Simulation summary

Crystal & Symmetry & Case & Theory & Remark & Isotropic ²⁹Si hyperfine coupling a [MHz] & Axial ²⁹Si hyperfine coupling b (A∥ = a + 2b) [MHz] \\
\hline
diamond cubic Si & Fd-3m & C on Si's site next to Pt on Si's site, charge -1, spin 1/2, about Cs symmetry, nucleus: Si with 4 Si at 2.35 to 2.37 Å, 5.96 Å from the atom with the most spin, mean of 2 alike & r2SCAN on HSE06 geometries & the isotropic part lacks core polarization & -27.2 & -2.06 \\